Computed values

adsorbate-free TiN(100) paired with non-crystalline SiO2 bearing 4.1 OH per square nanometre, initial uptake of RuO4 after the inhibitor trimethoxy(phenyl)silane (100 Pa; a layer with a one-molecule gap in each cell wherever it stays), 10 Pa precursor partial pressure
functional: transition-state theory on r²SCAN+rVV10 (no better than guessing on published processes)
remark: this method missed its lab check on sticking probabilities; first steps on ideal surfaces, not a film's selectivity; one patch of a glass that a learned potential made; the limits are for a further step that takes 1 s or no time; the slab has a lower form; this approach missed its lab check on selectivity; uptake on TiN(100) may be too high
lower bound on log10 of the TiN(100):SiO2 uptake-rate ratio at 150 °C: 11.3
lower bound on log10 of the TiN(100):SiO2 uptake-rate ratio at 250 °C: 10.0
lower bound on log10 of the TiN(100):SiO2 uptake-rate ratio at 350 °C: 9.1
upper limit of the base-10 logarithm of the uptake rate on TiN(100) relative to SiO2 at 150 °C: 23.4
upper limit of the base-10 logarithm of the uptake rate on TiN(100) relative to SiO2 at 250 °C: 22.0
upper limit of the base-10 logarithm of the uptake rate on TiN(100) relative to SiO2 at 350 °C: 21.1